Simulation summary

gas-phase ion-pair formation e⁻ + InF3(NHMe2) → InF3⁻ + HNMe2⁺ + e⁻ by PBE0-D3(BJ)//ωB97X-D3(BJ) (remark: not checked against measurements) => thermochemical threshold at 0 K 7.17 eV
h-BN-like Al₀.₈₃Sc₀.₁₇N with 8.33% Gd substitution on the cation sublattice, layers constrained to be planar, relaxed lattice parameters and positions (zero stress), one Al₃₆Sc₈Gd₄N₄₈ SQS, no configurational averaging by r²SCAN+rVV10 => effective coordination number of nitrogen 4.3, average length of bonds to N 2.001 Å
gas-phase DI channel e⁻ + WF₅ → 2e⁻ + WF₄⁺ + F by ωB97M-V//ωB97X-D3(BJ) (remark: not checked against measurements) => thermochemical threshold at 0 K 13.65 eV
Cu in Fm3̄m, No. 225, (111) cleavage through a layer of substitutional Ni on Cu sites, Ni areal density 4.52 nm⁻², i.e. 1 per 4 in-plane primitive cells, uncharged cell, interlayer spacing 2.06 Å at the cut by r2SCAN meta-GGA => decohesion energy for complete rigid separation 3.347 J m-2
S substituting for Si at the metastable form of the coincidence interface of tetragonal MoSi2(110) with O-terminated α-quartz SiO2(0001), solute replacing Si, d = 0.5 Å from the interface plane, solute density 1/1.59 nm⁻², coincidence cell 9:7, twist 19°, ε(SiO₂) = 4.4%, 4% by r2SCAN meta-GGA (remark: not checked against measurements; an idealized interface, with no sites tried inside the SiO2; the partner has distorted; the clean interface may be only metastable; the host has moments that may be an artifact; the solute relaxes over 1 Å off that site) => impurity segregation energy with respect to a substitutional lattice site in bulk MoSi₂ (negative if bound) -2.48 eV
gaseous BCl2Br, name: bromodichloroborane by ωB97X-D3(BJ) => centre-to-ligand B–Cl distance 1.736 Å, internuclear separation R(B–Br) 1.899 Å, θ_Br-B-Cl 120 °, θ_Cl-B-Cl 120 °
GaCl₃ adsorbed on hydroxylated α-cristobalite SiO₂(101) with 4.9 single Si–OH groups per nm², intact molecule, surface coverage 0.61 nm^-2 by r²SCAN+rVV10 => net charge of the adsorbed species by Bader partitioning -0.05 e, change in vacuum level on adsorption 0.46 eV
amorphous phase of In-Ga-Zn-O with 4:2:3 cation stoichiometry, Ga atom (bonded to 4 O; 3.26 Å from the defect) at an O vacancy (charge 0; the missing O was bonded to 2 In and 1 Ga; nearest metals Ga at 1.6 Å, In at 1.8 Å, In at 1.9 Å, In at 3.1 Å and Ga at 3.3 Å) by r2SCAN meta-GGA (remark: such values missed their lab check; a learned potential made the glass) => ⁷¹Ga QCC (C_Q) -15.4 MHz, asymmetry η_Q of the quadrupole coupling tensor 0.89
N on O's site in amorphous InGaZnO4, at an O site originally bonded to Ga at 1.83 Å, In at 2.11 Å, In at 2.18 Å, In at 2.27 Å by r2SCAN meta-GGA (remark: a learned potential made the glass; not checked against measurements, and a related check on crystals missed; one site in one model) => charge-state transition level (+1/-1) referenced to the VBM 0.64 eV
tetragonal (P42/nmc) ZrO2 with Ca on 3.12% of the cation sites and compensating vacancies on 1.56% of the O sites, stress-free, one quasi-random Zr31CaO63 cell by r²SCAN+rVV10 (remark: not checked against measurements) => ⟨ε_∞⟩ 5.04
zinc-blende GeSi in F-43m, Ga on Ge's site, ordered model, charge -1, no free-carrier scattering, 1e20 defects/cm³ by PBEsol (partly with r²SCAN force constants) + T-matrix and Boltzmann transport (remark: the same calculation in r2SCAN missed its lab check on dopants that give free carriers; the real, disordered material conducts heat much less well) => 200 K lattice thermal conductivity 151 W/m-K, 400 K lattice thermal conductivity 72.7 W/m-K, 600 K lattice thermal conductivity 46.3 W/m-K
Ta(NH2)Br2 adsorbed on N-terminated ε-TaN(10-11) by rev-vdW-DF2 => shortest Ta–N bond length between adsorbate and surface 1.99 Å, shortest Ta-Ta bond length at the adsorbate/surface interface 2.66 Å, shortest Br–Ta bond length between adsorbate and surface 2.74 Å, shortest N–Ta bond length between adsorbate and surface 2.21 Å, longest tantalum-bromine bond length in the adsorbate 2.64 Å, r(Ta–N) within the adsorbate 2.17 Å
amorphous Ga-Zn-O with Ga:Zn = 5:1, Ga atom (bonded to 5 O; 3.08 Å from the defect) at interstitial H (charge -1; as a hydroxyl; nearest metals Ga at 2.3 Å, Zn at 2.8 Å, Ga at 3.0 Å, Ga at 3.1 Å and Ga at 3.1 Å) by LAK on r²SCAN geometries (remark: such values missed their lab check; a learned potential made the glass; metals trap two of the electrons, and in HSE06 such forms are almost never as stable as charge +1) => ⁷¹Ga QCC (C_Q) 20.5 MHz
amorphous phase of In-Ga-Zn-O with 10:1:1 cation stoichiometry, In atom (neighbours O at 2.03, 2.10, 2.19 and 2.31 Å; H at 1.85 Å; nearest metal Ga at 3.16 Å; 1.85 Å from the defect) at an O vacancy holding one H (charge +1; as H on metal; the missing O was bonded to 4 In; nearest metals In at 2.0 Å, In at 2.3 Å, In at 2.6 Å, In at 2.7 Å and Ga at 3.4 Å) by LAK ΔSCF on r²SCAN geometries (remark: not checked against measurements; a learned potential made the glass; without the cell's charged background, about 0.2 eV higher per unit of positive charge) => indium 3d core-level binding energy minus its mean value in the film without defects 0.22 eV
CH3CHCHC(CH3)O adsorbed on Co/Si-terminated CoSi2(110) by rev-vdW-DF2 (remark: this method missed its lab check on binding energies) => harmonic Gibbs free energy of adsorption at 10 Pa and 200 °C -0.64 eV, harmonic Gibbs free energy of adsorption at 10 Pa and 300 °C -0.32 eV, harmonic Gibbs free energy of adsorption at 10 Pa and 400 °C -0.01 eV
a-HfO₂, one N2 molecule by r²SCAN on r²SCAN+rVV10 geometries (remark: not checked against measurements; a learned potential made the glass; for the intact gas, which may also react with the glass; in some cells the gas reacts beyond the saddle, or a lower path may be missing, or the gas is partly an ion, which semilocal DFT favours, or the gas only turns or shifts at the saddle) => activation energy for permeation, from the gas phase to the top of the easiest path through the glass (median of 5 cells) 5.16 eV, diffusion energy barrier ΔE_diff (top of the easiest pathway through the glass, with the lowest-energy site as zero), median value for 5 cells 3.49 eV